First-principles data

## cobalt at the coincidence-lattice interface between the (110) face of Mo and the (001) face of TiN, areal solute density 1/0.84 nm⁻², commensurate 12:10 surface cells, θ = 26.2°, ε(TiN) = -1.9%, -4.1%
PBEsol results
remark: not checked against measurements; an idealized interface, with no sites tried inside the TiN
segregation energy at the most stable site, relative to a substitutional site in bulk Mo (negative = favorable segregation): -1.82 eV

## (100) face of silicon, 2×1 reconstructed and covered with one hydrogen per dimer atom, after gaining 3.4 HCl units per square nanometer, recoil ejection of H from the surface, T = 0 K, cell area A = 1.18 nm², outward recoil ⊥ surface, H bound to 1 surface Si, height −2.10 Å relative to the topmost atom
PBEsol on r2SCAN geometries results
remark: the same calculation in r2SCAN missed its lab check on differences between elements' cohesive energies
energy required to fully detach neutral H without re-optimisation of any atomic positions: 3.50 eV

## non-crystalline Ga-Zn oxide of metal composition Ga:Zn = 1:2, Zn atom (bonded to 4 O at 1.92 to 2.10 Å) (the higher in coupling of 2 such), no defects, quench #6
LAK on r2SCAN geometries results
remark: such values missed their lab check; a learned potential made the glass
C_Q (e²qQ/h) of ⁶⁷Zn: 18.9 MHz

## surface-hydroxylated (0001) α-Al2O3 (areal density of bridging OH = 15.3 nm⁻²), intact adsorbed SiH2(NHtBu)2, coverage 0.73 × 10¹⁴ cm⁻²
r2SCAN on r2SCAN+rVV10 geometries results
adsorbate-induced VL shift vs. the surface before adsorption: 0.05 eV

## siloxane-terminated α-quartz SiO2(0001) surface, Hf atom (in C9H24HfN3; bonded to 3 N, and to O of the surface) of the adsorbed product of the step Hf(NEtMe)4 → Hf(NEtMe)3* + NEtMe*, coverage 0.70 × 10¹⁴ cm⁻²
HSE06 ΔSCF on r2SCAN+rVV10 geometries results
remark: its lab check passed, but had no case like this; its calibration, in a metal, may not carry over; the product may have lower forms; less sure for a transition metal in a compound
EB(Hf 4f7/2) (adsorbate-free surface E_vac = 0, calibrated to one experimental line): 20.68 eV

## F/a-HfO2 at 6.7 F atoms nm⁻², surface Hf atom (bonded to 5 O and F, and to O of the adsorbate; 3.3 Å below the adsorbate-free surface's top heavy atom) beside reacted HCOOH (split into CHO2 (on Hf) and H (on O)), coverage 0.84 × 10¹⁴ cm⁻²
r2SCAN on r2SCAN+rVV10 geometries results
remark: one small patch, and a learned potential made the glass; the surface is metastable, as it has a lower form; other products may be lower
net Bader charge of the hafnium atom in the ground state: 2.69 e
Bader charge on Hf in the core-hole state, including the charge of the hole: 2.83 e

## non-crystalline In-Zn oxide of metal composition In:Zn = 1:3, O atom (bonded to 2 In and 1 Zn; to 3 In and 1 Zn without the defect; 1.34 Å from the defect) at interstitial H (charge +1; as a hydroxyl; nearest metals Zn at 2.4 Å, Zn at 2.5 Å, In at 2.6 Å, In at 2.7 Å and In at 2.7 Å)
HSE06 on r2SCAN geometries results
remark: such values missed their lab check; a learned potential made the glass
C_Q (e²qQ/h) of ¹⁷O: 3.54 MHz

## Ni (Fm-3m), A step (close-packed, with a square microfacet) on the (111) surface, unreconstructed, one layer high, from the vicinal (335) surface with terraces 7.8 Å wide
PBEsol results
relaxation-induced lowering of the step energy E_step per repeat unit along the edge: 53 meV
number of missing neighbors within 2.94 Å per step period, in excess of those of the terraces: 2
unit cell length along the step edge: 2.45 angstrom
step height: 2.00 angstrom

## perovskite BaZrO3 with 1 Bi for Ba and 1 Na for Ba in 8 formula units, lowest arrangement found, stress-free, space group Pm
r2SCAN+rVV10 results
remark: not checked against measurements
Na effective coordination number: 7.3
maximum displacement d_max of Na from its ideal site: 0.45 angstrom
average bond length at the Bi sites: 2.348 angstrom
minimum first-shell bond length R_min of Bi: 2.309 angstrom
Bi effective coordination number: 5
maximum displacement d_max of Bi from its ideal site: 0.71 angstrom

## H at an interstitial site in amorphous In-W oxide (In:W = 5:1 at. ratio), electron chemical potential at the CBM, ½H2 as the reservoir
HSE06 results
remark: a learned potential made the glass; not checked against measurements; single trapped electrons weren't searched, and may be lower in hybrids
σ of the defect formation energy E^f over all sampled sites for q = +1: 0.24 eV
σ of the defect formation energy E^f over all sampled sites for q = -1: 0.30 eV
standard deviation of E_form across sites for q = -1 (only the hydride included at q = -1): 0.29 eV

## amorphous indium gallium zinc oxide with an atomic ratio of In:Ga:Zn = 1:4:1, Ga atom (bonded to 6 O; 3.44 Å from the defect) at interstitial H (charge -1; as H on metal; nearest metals Ga at 1.6 Å, Zn at 1.8 Å, Ga at 2.8 Å, Ga at 2.9 Å and Ga at 3.0 Å)
HSE06 on r2SCAN geometries results
remark: such values missed their lab check; a learned potential made the glass; usually not the lowest form at this charge
NQCC C_Q for Ga-71: 19.3 MHz

## InGaZnO4 in the amorphous state, reaction In-O + NH3 → In-NH2 + H-O of one molecule with one In-O bond, at one 2.13 Å bond picked as typical, with the attacked In bonded to 5 O, and the leaving O to 1 Ga, 2 Zn and 1 In at angles of 110°, 114° and 116° to the bond, at the transition state
r2SCAN+rVV10 results
remark: a learned potential made the glass; other bonds change too
Bader charge on the attacked In atom: 1.89 e
Bader effective charge of the departing O atom: -1.30 e
partial charge (Bader) on the molecule's N: -1.45 e
Bader charge q(H) of the transferred atom: 0.60 e

## non-crystalline In-Ga oxide of metal composition In:Ga = 1:2, O atom (bonded to 2 In and 2 Ga; 3.93 Å from the defect) at interstitial H (charge +1; as a hydroxyl; nearest metals Ga at 2.5 Å, Ga at 2.6 Å, Ga at 2.8 Å, Ga at 2.9 Å and In at 3.1 Å)
r²SCAN results
remark: such values missed their lab check; a learned potential made the glass; includes a lasting rearrangement of the glass
C_Q (e²qQ/h) of ¹⁷O: -1.98 MHz
η (EFG): 0.39

## bixbyite yttrium sesquioxide, Sc_Y center, charge state 0, at the Y site with 6 O neighbors at 2.28 Å
r²SCAN results
q_Bader(O) averaged over 6 atoms 2.2 Å from the defect center: -1.45 e
q_Bader(Y) averaged over 6 atoms 3.5 Å from the defect center: 2.20 e
q_Bader(Y) averaged over 3 atoms 4.0 Å from the defect center: 2.20 e
q_Bader(O) averaged over 6 atoms 4.3 Å from the defect center: -1.47 e

## conversion of surface-bound H2 to 2 H adatoms on the Mo(110) facet with an EtCp surface density of 2.3 per nm², A = 1.75 nm²
RPBE//rev-vdW-DF2 results
remark: the saddle has no imaginary mode on a rigid slab; the saddle is mainly another motion than the bond's breaking
transition-state energy relative to the separately adsorbed products: 1.07 eV
transition-state level on the energy profile, with the gas-phase reactant as zero: 0.29 eV

## initial intermediate in aqueous-phase Ge–O bond breaking by HF2⁻ in the Ge(OH)3–OGe(OH)3 cluster model of GeO2, 4 further explicit waters, etchant at 1 mol/L, associative path; at this point: adduct
ωB97M-V/SMD//B3LYP-D4 results
Wiberg index of the scissile Ge–O bond to the leaving group: 0.53
intrinsic atomic orbital partial charge on the central germanium atom: 1.75 e
leaving-oxygen IAO charge: -0.93 e
Wiberg bond order of the new Ge–F bond: 0.47

## C-doped BaZrO3 perovskite (1 C replacing Zr per 8 f.u.), R3m, stress-free
r2SCAN+rVV10 results
remark: not checked against measurements; its symmetry isn't settled
calculated energy band gap: 3.90 eV

## O-site F dopant in a-Ga2O3, site-averaged
DD-PBE0 + transition-state theory with r2SCAN prefactors results
remark: a learned potential made the glass; not checked against measurements; a lower hop is often missed; one hop doesn't show how mobile it is
log10 of the F hopping rate in s⁻¹ over the lowest barrier, charge state +1, at 100 °C: -6.4
log10 of the F hopping rate in s⁻¹ over the lowest barrier, charge state +1, at 250 °C: -0.9
log10 of the F hopping rate in s⁻¹ over the lowest barrier, charge state +1, at 400 °C: 2.1

## the reaction AlH3F* → AlH2F* + H* on Al-terminated D023-ZrAl3(110)
harmonic transition-state theory on rev-vdW-DF2 results
remark: this method missed its lab check on barriers; the saddle is mainly another motion than the bond's breaking
log10 kf(200 °C) in s⁻¹: 12.2
log10 kf(300 °C) in s⁻¹: 12.3
log10 kf(400 °C) in s⁻¹: 12.4
log₁₀(k_−1/s⁻¹), reverse step, per site with θ = 1 for each reacting adsorbate, T = 300 °C: 9.5

## TaN (P-62m), dissolved Cd, rich limits set by the pure elements or spontaneous vacancies, ignoring other compounds
r²SCAN results
remark: this method missed its lab check; may not be converged with the cell's size; this route is in doubt
Ta-rich equilibrium activation enthalpy of diffusion via V_Ta, with its most stable site as the zero of energy: 7.19 eV
Q (V_Ta mechanism, equilibrium, N-rich, from the most stable site): 4.49 eV

## zinc-blende gallium monophosphide, Sn_P center, charge -1, atom: P with 4 Ga at 2.33 to 2.36 Å, 3.9 Å from the defect
PBEsol ΔSCF on r2SCAN geometries results
remark: such values missed their lab check, which had only other elements; one k-point can split like atoms by about 0.3 eV
P 2p binding energy shift with respect to the pristine bulk: -0.31 eV

## Al(CH3)2Cl adsorbed on Al-terminated γ-TiAl(110) precovered with 8.8 CH3 per nm², A = 1.37 nm²
optB88-vdW//rev-vdW-DF2 results
remark: the same calculation in rev-vdW-DF2 missed its lab check on clean surfaces; the surface itself rearranges; the layer rearranges into a lower form than its reference; an adsorbed state may be short-lived; the layer has a lower arrangement that the search missed; the search may have missed a lower arrangement of the layer; may include a further rebuilding of the surface; the layer is metastable
E_ads (negative if bound): -0.35 eV

## Co (cobalt metal) (Fm-3m), interstitial C paired with interstitial N, 108-site supercell, pair separation 3.70 Å, 1 common host neighbor, C coordinated by 6 Co and N by 6 Co
PBEsol on rescaled r2SCAN geometries results
remark: not checked against measurements
pair binding energy (positive when binding is favorable): -0.187 eV

## Ti diffusion along the Ir(111)/O-terminated α-quartz SiO2(0001) coincidence interface, domain-matched at 13:4 surface unit cells, 13.9° twist, SiO2 carrying strains of -0.4% and -0.4%
r²SCAN results
remark: this method missed its lab check; an idealized interface
Arrhenius activation energy for diffusion along [-101], including any point-defect formation term: 2.15 eV
Arrhenius activation energy for diffusion along [1-21], including any point-defect formation term: 2.15 eV
change in diffusion activation energy from bulk to boundary (direction of lowest activation energy): -2.28 eV
Qgb,min − Q_bulk + E_seg: -5.21 eV